optB88-vdW//r2SCAN+rVV10 gives the reaction O-H* + HfCp(OMe)3 → O-Hf(OMe)3* + CpH (HfCp(OMe)3 = (cyclopentadienyl)trimethoxohafnium) at a full inhibitor layer of aniline (bound by aniline + OH* → C6H6N* + H2O; 4.2 per nm²), less one molecule per cell, on a-HfO₂ (6.7 OH/nm²) (surface cell area 1.19 nm²) (remark: not checked against measurements; one patch of a glass that a learned potential made) an E(adsorbed products) − E(separated reactants) of -0.88 eV and an energy of the separated products relative to the separated reactants of -0.70 eV.
r2SCAN+rVV10 predicts that the reaction C5H9O2* → C4H9* + CO2 at a full inhibitor layer of pivalic acid (bound by tBuCOOH → C5H9O2* + ½ H2; 3.9 per nm²) on bare TiN(100) (1.78 nm² cell) (remark: this method missed its lab check on layers' densities and losses) has a ΔE_rxn to the separated products of 2.83 eV.